Within ωB97M-V//r2SCAN+rVV10, benzaldehyde adsorbed on Si(100)-(2×1), with one OH and one H on each dimer, and every OH on the same side of the row (coverage 0.85 per nm², reacted: its O on 1 Si, 1 of its C on 1 Si, inserted into a surface bond, and in the surface 1 Si-Si bond opened) (remark: not checked against measurements; other products may be lower) is found to have an adsorption energy of the reacted state relative to the gas-phase molecule (negative if exothermic) of -1.95 eV.
Within ωB97M-V//ωB97X-D3(BJ), the gas-phase dissociative ionization e⁻ + AuMe(NH3) → AuMe⁺ + NH3 + 2 e⁻ (remark: not checked against measurements) is found to have a thermodynamic threshold (T = 0 K) of 10.46 eV.
Ag2BaSn2 [I4/mmm] (r2SCAN-relaxed structure) was studied in PBEsol + Boltzmann transport with a constant mean free path (remark: the same calculation in r2SCAN missed its lab check), where its apparent carrier concentration from the magnitude of the mean Hall coefficient at 295 K equals 14.6 ×10²² cm⁻³ and its Hall-effect mobility at 295 K per nm of carrier mean free path equals 0.255 cm²/Vs.
Within transition-state theory on rev-vdW-DF2//r2SCAN+rVV10, the reaction Hf(OtBu)4 → C16H35HfO4* + H* (by C-H scission; Hf(OtBu)4 = tetrakis(tert-butoxo)hafnium) at a full inhibitor layer of ethanol (bound by EtOH → C2H5O* + ½ H2; 6.7 per nm²), less one molecule per cell, on W (110), bare (at a gas pressure of 10 Pa, in a 1.48 nm² simulation cell) (remark: not checked against measurements; an unconfirmed saddle; the inhibitors move aside, over an unknown barrier; the reference layer relaxed to a lower form; with estimated vibrations) is found to have an Arrhenius activation energy referenced to the adsorbed state at 250 °C of 2.01 eV, a common logarithm of the forward reaction rate coefficient (per second, from the adsorbed state) at 250 °C of -9.6, a log10(k_rev/s⁻¹) at 250 °C of 6.5 and a log10 of the fraction of impinging molecules that react at 250 °C of -23.9.